Calculations on NiCdBi₈ (No. 21) with r²SCAN yield a density of states within about 0.2 eV of the Fermi level of 0.513 states/eV per atom.
Calculations on CoNi2Si6 (I4/mmm) (+1% uniaxial strain along [100]) with GGA-PBE yield a density of states within about 0.2 eV of the Fermi level of 0.174 states/eV per atom, an energy relative to the unstrained cell of 0.760 meV/atom and a uniaxial stress, positive in tension of 1.831 GPa.
Calculations on TiTaNbRu₃ (No. 38) with GGA-PBEsol yield a density of states within about 0.2 eV of the Fermi level of 0.763 states/eV per atom.
With GGA-PBEsol, we obtain for RuIr (No. 166) (sheared by +1.2% between the [0001] and [1-100] axes) a density of states within about 0.2 eV of the Fermi level of 0.892 states/eV per atom, a mean Fermi velocity of 7.031 10⁵ m/s, an energy relative to the unstrained cell of 1.420 meV/atom and a shear stress of 2.751 GPa.
With GGA-PBE, we obtain for TaCoNiAl (No. 99) a density of states within about 0.2 eV of the Fermi level of 0.715 states/eV per atom, a mean Fermi velocity of 3.325 10⁵ m/s, a Drude plasma energy (mean over directions) of 4.711 eV, a Drude plasma energy (in the basal plane) of 5.167 eV, a Drude plasma energy (along c) of 3.633 eV and a resistivity times mean free path, ρλ (mean over directions) of 9.118 10⁻¹⁶ Ω m².
Calculations on CuBiSe₂ (No. 160) with GGA-PBE yield a density of states within about 0.2 eV of the Fermi level of 0.420 states/eV per atom and a mean Fermi velocity of 4.170 10⁵ m/s.
With GGA-PBE, we obtain for Ba₃La₂Bi₃ (No. 115) (at the lattice parameters of Ba₃Ca₂Bi₃) a density of states within about 0.2 eV of the Fermi level of 1.262 states/eV per atom.
Calculations on Ge₃Si₂C₃ (No. 156) with r²SCAN yield a density of states within about 0.2 eV of the Fermi level of 0.184 states/eV per atom.
With GGA-PBE, we obtain for ScBi (No. 225) (at the lattice parameters of ScSb) a density of states within about 0.2 eV of the Fermi level of 0.194 states/eV per atom, a mean Fermi velocity of 6.578 10⁵ m/s, a shear modulus (Hill average) of 36.22 GPa, a Young's modulus (Hill average) of 94.19 GPa, an elastic constant C11 of 181.2 GPa and an elastic constant C12 of 27.37 GPa.
With r2SCAN+rVV10, we obtain for Ta₂Se₅ (No. 65) a density of states within about 0.2 eV of the Fermi level of 0.574 states/eV per atom.
Calculations on ordered Sn₀.₁₂₅Si₀.₃₇₅Ge₀.₅ (No. 156) (sheared by +4.5% between the [0001] and [1-100] axes) with r²SCAN yield a density of states within about 0.2 eV of the Fermi level of 0.066 states/eV per atom, an energy relative to the unstrained cell of 6.415 meV/atom and a shear stress of 1.967 GPa.
Calculations on VTa2NbC4 (Pmm2) (-0.75% uniaxial strain along [100]) with GGA-PBEsol (remark: doubtful: the average over energy may be far from the value at the Fermi level itself, and can even change the other way) yield a density of states within about 0.2 eV of the Fermi level of 0.405 states/eV per atom.
Calculations on Pt₂CuAl₆ (No. 164) (pressurized to 4 GPa) with LDA yield a density of states within about 0.2 eV of the Fermi level of 0.334 states/eV per atom.
Calculations on delta′-Ti2N (I41/amd) (-1% biaxial strain in the (100) plane) with LDA yield a density of states within about 0.2 eV of the Fermi level of 0.439 states/eV per atom.
With GGA-PBEsol, we obtain for alpha-Sn (remark: doubtful) a density of states within about 0.2 eV of the Fermi level of 0.063 states/eV per atom.
Calculations on TaNbS₂Se₂ (No. 187) with optB88-vdW yield a density of states within about 0.2 eV of the Fermi level of 0.887 states/eV per atom.
With GGA-PBEsol, we obtain for Ni4Ti3Al (Im-3m) a density of states within about 0.2 eV of the Fermi level of 1.155 states/eV per atom.
With LDA, we obtain for MoRu₂Ir₂Al₄ (No. 156) a density of states within about 0.2 eV of the Fermi level of 0.764 states/eV per atom.
Calculations on a 2D slab of ZrTi₃Te₄P₂ (in-plane εxx = εyy = +4.5%) with PW91 yield a density of states within about 0.2 eV of the Fermi level of 0.385 states/eV per atom.
Calculations on romarchite (SnO) (under biaxial strain of -2.25% in the (001) plane) with PBE+D3(BJ) yield a density of states within about 0.2 eV of the Fermi level of 0.063 states/eV per atom, an energy relative to the unstrained cell of 9.513 meV/atom and a mean in-plane stress, positive in tension of -4.017 GPa.
Calculations on RuNi (Pm-3m) with LDA yield a density of states within about 0.2 eV of the Fermi level of 1.225 states/eV per atom and a mean Fermi velocity of 3.926 10⁵ m/s.
With r²SCAN, we obtain for Fe₃CoB₄ (No. 6) (uniaxially strained by -1% along [001]) a density of states within about 0.2 eV of the Fermi level of 0.584 states/eV per atom, a spin polarisation near the Fermi level of -27.58 %, a largest spin moment on one atom of 2.062 μB, an energy relative to the unstrained cell of 0.791 meV/atom and a uniaxial stress, positive in tension of -3.050 GPa.
With MS2, we obtain for Heusler Ni₂TiAl a density of states within about 0.2 eV of the Fermi level of 0.803 states/eV per atom and a mean Fermi velocity of 3.160 10⁵ m/s.
Calculations on ThRu₂Ge₂ (No. 139) with r²SCAN yield a density of states within about 0.2 eV of the Fermi level of 0.443 states/eV per atom.
With RPBE, we obtain for HfMoN₂ (No. 187) (at the lattice parameters of HfZrN₂) a density of states within about 0.2 eV of the Fermi level of 0.678 states/eV per atom.
Calculations on Pb₃Si₅ (No. 38) with LDA yield a density of states within about 0.2 eV of the Fermi level of 0.262 states/eV per atom.
With GGA-PBE, we obtain for Ti₂CuZnSi₄ (No. 115) (at the lattice parameters of Hf₂CuZnSi₄) a density of states within about 0.2 eV of the Fermi level of 0.209 states/eV per atom.
With GGA-PBEsol, we obtain for Au₅Ga (No. 155) (under biaxial strain of -1% in the (11-20) plane) a density of states within about 0.2 eV of the Fermi level of 0.334 states/eV per atom and a mean in-plane stress, positive in tension of -0.589 GPa.
Calculations on Ta6PtAl (Pm-3) (on the lattice of Mo6PtAl) with GGA-PBEsol (remark: doubtful) yield a density of states within about 0.2 eV of the Fermi level of 1.197 states/eV per atom.
With r²SCAN, we obtain for cubic perovskite BaMoO₃ (No. 221) (under biaxial strain of +3% in the (110) plane) a density of states within about 0.2 eV of the Fermi level of 0.407 states/eV per atom, an energy relative to the unstrained cell of 21.35 meV/atom and a mean in-plane stress, positive in tension of 8.820 GPa.
Calculations on MoMn₂Si (No. 225) with LDA yield a density of states within about 0.2 eV of the Fermi level of 0.487 states/eV per atom and a mean Fermi velocity of 2.340 10⁵ m/s.
Calculations on WNbS₂Se₂ (No. 156) (under biaxial strain of +3% in the (0001) plane) with LDA yield a density of states within about 0.2 eV of the Fermi level of 0.503 states/eV per atom.